Calculated properties

c-boron monophosphide, ε_biax = +1.5% in the (001) plane by PET-OMat-S (machine-learned potential) → ΔE vs. the undeformed cell 5.502 meV per atom, mean in-plane stress σ∥ (positive = tensile) 4.964 GPa